DFT results

amorphous ternary oxide containing gallium and zinc in a mole ratio of 1 to 1, Ga atom (with a share of the trapped electrons; neighbours O at 1.82, 1.89 and 1.90 Å; nearest metal Zn at 2.41 Å; 2.09 Å from the defect) at an O vacancy holding one H (charge -1; as H on metal; the missing O was bonded to 2 Ga and 2 Zn; nearest metals Zn at 1.9 Å, Ga at 2.1 Å, Ga at 2.1 Å, Zn at 2.2 Å and Zn at 3.2 Å)
functional: HSE06 ΔSCF on r2SCAN geometries
remark: not checked against measurements; a learned potential made the glass; metals trap two of the electrons, and in HSE06 such forms are almost never as stable as charge +1; without the cell's charged background, about 0.2 eV higher per unit of positive charge
Ga 2p XPS binding energy shift vs. the mean over Ga atoms in the defect-free film: -1.20 eV

non-crystalline In–Ga–Zn oxide with [In]:[Ga]:[Zn] = 1:2:1, In atom (bonded to 6 O at 2.04 to 2.38 Å), defect-free, quenched sample 3
functional: r2SCAN with semicore states
remark: such values missed their lab check, which had only other elements; a learned potential made the glass
quadrupole coupling constant C_Q of ¹¹⁵In: -360 MHz

pristine (100) surface of TiN, reaction MoCl5 → MoCl4* + Cl* at a full inhibitor layer of butyltrihydroxysilane (bound by Si(nBu)(OH)3 → SiC4H11O3* + ½ H2; 5.6 per nm²), less one molecule per cell,, 1.78 nm² cell
functional: optB88-vdW//r2SCAN+rVV10
remark: not checked against measurements; an unconfirmed saddle; the adsorbed precursor is ionized, so this holds only at about one per cell
reaction barrier from the adsorbed state: 0.53 eV

MoN (molybdenum nitride) in #62, vacancy-mediated Co diffusion, on Mo's site, paired with a vacancy of Mo, axes b < c < a
functional: PBEsol on r2SCAN geometries
remark: not checked against measurements; the perfect host can distort, which makes this less sure
Eb(solute–vacancy), with Eb > 0 for attraction: -0.07 eV

one S adatom on the Se-terminated face of free-standing Janus WSSe monolayer (2H phase)
functional: HSE
stable charge state at midgap Fermi level: 0.00 e
one and only stable charge state: 0.00 e

bare amorphous InGaZnO4, surface O atom (bonded to 3 Zn, and to Si of the adsorbate; 1.6 Å below the adsorbate-free surface's top heavy atom) beside intact adsorbed SiCl4, coverage 0.86 per nm²
functional: HSE06 ΔSCF on r2SCAN+rVV10 geometries
remark: its lab check passed, but had no case like this; one small patch, and a learned potential made the glass; at best metastable, as a reacted form is lower
oxygen 1s ionisation energy referred to the adsorbate-free surface's vacuum level after calibration against a single measured line: 537.38 eV
ΔEB(O 1s) relative to the substrate line: 1.33 eV

a single Ru adatom at a B step (with a triangular microfacet), with Co in every third site of its edge, of Ru(0001)
functional: GGA-PBEsol
remark: the same calculation in r2SCAN+rVV10 missed its lab check on metal adatoms; functionals disagree on its spin; the added element's arrangement is assumed
Ead at the lower side of the step edge (isolated-atom reference, negative = stable): -6.826 eV

the aqueous cleavage of the Si-Ge bond of SiH2F-GeH3 (a cluster model of SiGe) by F⁻, 3 further explicit waters, etchant at 1 mol/L, associative path
functional: B3LYP-D4/C-PCM
remark: this method missed its lab check; ωB97M-V's barriers for Ge and SiGe are far above those from measured etch rates
ΔG at 25 °C from the lower to the upper of the two points defining the ωB97M-V barrier: 60.4 kJ/mol

TS1 for aqueous NH3-assisted Si–O hydrolysis of the SiO2 model cluster Si(OH)2F-OSi(OH)3, 3 further explicit waters, etchant at 1 mol/L, associative path; at this point: Si-O forms
functional: ωB97M-V/SMD//B3LYP-D4
Wiberg bond index of the Si–O bond to the leaving group: 0.73
IAO charge on the central Si atom: 1.94 e
net atomic charge of the leaving O from IAO population analysis: -1.03 e
Wiberg bond index (WBI) for the incipient Si–O bond: 0.22

the gas-phase dissociative electron attachment e⁻ + SnH3(NCO) → SnH3 + NCO⁻
functional: r2SCAN-D4//ωB97X-D3(BJ)
remark: not checked against measurements
0 K thermochemical threshold energy: 0.37 eV

clean β-Ga2O3(010) slab, Cl atom (bonded to 2 Ga of the surface) of the adsorbed product of the step MoO2Cl2 → MoO2Cl* + Cl*, coverage 0.73 per nm²
functional: r2SCAN+rVV10
remark: the surface is metastable, as it has a lower form; the product may have lower forms
shortest Cl–Ga_surf bond distance: 2.29 Å
distance from Cl to the farthest surface Ga atom bonded to it: 2.40 Å
height z (z = 0 at the top heavy atom of the adsorbate-free surface): 1.6 Å

the reaction CH2* → CH* + H* on Hf/N-terminated HfN(100)
functional: harmonic transition-state theory on RPBE//rev-vdW-DF2
remark: the program warned about an electronic state
decadic logarithm of the forward rate coefficient in s⁻¹ at 200 °C: -5.8
decadic logarithm of the forward rate coefficient in s⁻¹ at 300 °C: -2.5
decadic logarithm of the forward rate coefficient in s⁻¹ at 400 °C: -0.2
300 °C reverse rate constant per site at unit coverages, log10(k/s⁻¹): 3.6